Compound, Case, Functional, Remark, Result
"(0001)-oriented GaN with NH2 (θ = 0.75) and NH3 (θ = 0.25) on separate top Ga atoms, after Br-for-NH2 substitution at an areal density of 8.6 × 10¹⁴ cm⁻²", "reaction NH2(surface) + 1/2 Br2(g) → Br(surface) + 1/2 N2(g) + H2(g), 1.05 nm^2 surface supercell", rev-vdW-DF2//r²SCAN+rVV10, "not checked against measurements; a rebuilt layer, which a real surface needn't reach; the polar slab has an unscreened field", average reaction energy from zero to this coverage -0.21 eV
"4H polytype SiC(11-20), adsorbed H coverage 29.8 nm⁻² on the initially clean surface", "reaction 1/2 H2(g) → H(surface), 1.07 nm^2 surface supercell", r²SCAN+rVV10, "this method missed its lab check on metals; a rebuilt layer, which a real surface needn't reach", average reaction energy from zero to this coverage -0.65 eV; mean reaction energy between 22.4 nm⁻² and this coverage -0.10 eV